Simulation summary

Q: What does PET-MAD-S 1.6 (machine-learned potential) give for Si₂CGe(110) (Pmc2₁) (thickness t = 15.1 Å)?
A: The γ_surf is 0.9 J m⁻².

Q: What does GGA-PBEsol give for Pt₂GeSi(100) (Pmma) (thickness t = 4.9 Å)?
A: The γ_surf is 0.8 J m⁻².

Q: What does r2SCAN meta-GGA give for HfSe₂(001) (P2₁/c) (thickness t = 6.5 Å) (remark: doubtful: it includes the strain energy of another functional's geometry)?
A: The γ_surf is 0.4 J m⁻².

Task: estimate the GGA-PBE result for ScInN₂(112̄0) (R3̄m) (thickness t = 8.1 Å) (remark: doubtful: it includes the strain energy of another functional's geometry).
Answer: γ_surf 2.0 J m⁻²

Q: What does r2SCAN meta-GGA give for HfNb₃N₄(100) (Imm2) (thickness t = 4.5 Å) (remark: doubtful: it includes the strain energy of another functional's geometry)?
A: The γ_surf is 2.6 J m⁻².

Task: estimate the MACE-MPA-0 (machine-learned potential) result for Rh(111) (thickness t = 4.4 Å).
Answer: γ_surf 1.9 J m⁻²

Q: What does PW91 give for Si₃C₂Ge(110) (C222₁) (thickness t = 9.1 Å) (remark: doubtful: it includes the strain energy of another functional's geometry)?
A: The γ_surf is 1.1 J m⁻².

Task: estimate the SevenNet-0 (machine-learned potential) result for zinc-blende CdO(110) (thickness t = 5.4 Å).
Answer: γ_surf 0.7 J m⁻²
In experiments on CdO (Fm-3m), the mean surface energy is 0.5 J/m² (rough surface enthalpy from heat of dissolution of powder, heat of solution calorimetry).

Task: estimate the GGA-PBEsol result for the (010) surface of BaSbBr (Fdd2) (7.7 Å film).
Answer: γ_surf 0.3 J m⁻²

Task: estimate the rSCAN result for PtGe₂(010) (Pnnm) (thickness t = 12.6 Å) (remark: doubtful: it includes the strain energy of another functional's geometry).
Answer: γ_surf 1.1 J m⁻²

Task: estimate the GGA-PBEsol result for TiRuAgAl(110) (F4̄3m) (thickness t = 8.9 Å) (remark: doubtful: it includes the strain energy of another functional's geometry).
Answer: γ_surf 1.8 J m⁻²

Q: What does GGA-PBEsol give for the (11-20) surface of CoNiSi4 (R-3m) (7.5 Å film)?
A: The γ_surf is 1.8 J m⁻².

Q: What does PET-OMat-S (machine-learned potential) give for half-Heusler TiNiSi(110) (thickness t = 9.9 Å)?
A: The γ_surf is 2.3 J m⁻².

Task: estimate the GGA-PBEsol result for HfZrN₂(010) (C2/m) (thickness t = 4.8 Å).
Answer: γ_surf 3.1 J m⁻²

Q: What does vdW-DF-C09 give for the (010) surface of LaTaO4 (P2/c) (11.3 Å film)?
A: The γ_surf is 0.9 J m⁻².

Task: estimate the LAK result for SnGe₂S₃(112̄0) (P3m1) (thickness t = 7.7 Å) (remark: doubtful: it includes the strain energy of another functional's geometry).
Answer: γ_surf -0.2 J m⁻²

Q: What does GGA-PBE give for ScAlN₂(112̄0) (P6̄m2) (thickness t = 5.2 Å) (remark: doubtful: it includes the strain energy of another functional's geometry)?
A: The γ_surf is 1.3 J m⁻².

Task: estimate the GGA-PBE result for InAlN₂(112̄0) (P3m1) (thickness t = 6.7 Å).
Answer: γ_surf 1.3 J m⁻²

Task: estimate the GGA-PBE result for Bi₄PO₄Cl(010) (C2/m) (thickness t = 5.7 Å) (remark: doubtful: it includes the strain energy of another functional's geometry).
Answer: γ_surf 0.5 J m⁻²

Q: What does MACE-MPA-0 (machine-learned potential) give for the (010) surface of Ta2O5 (Pmmn) (19.7 Å film) (remark: doubtful)?
A: The γ_surf is 0.7 J m⁻².

Q: What does PBE+D4 give for InGa₂AsSb₂(112̄0) (P3m1) (thickness t = 6.5 Å) (remark: doubtful: it includes the strain energy of another functional's geometry)?
A: The γ_surf is 0.7 J m⁻².

Task: estimate the PET-OMat-S (machine-learned potential) result for IrCo₂Ga₃(110) (P4/mmm) (thickness t = 8.3 Å).
Answer: γ_surf 1.3 J m⁻²

Q: What does rSCAN give for the (11-20) surface of AgIn (P3m1) (4.7 Å film) (remark: doubtful: it includes the strain energy of another functional's geometry)?
A: The γ_surf is 0.6 J m⁻².

Task: estimate the GGA-PBE result for Heusler Co₂ZnGe(110) (thickness t = 8.0 Å) (remark: doubtful: it includes the strain energy of another functional's geometry).
Answer: γ_surf 1.2 J m⁻²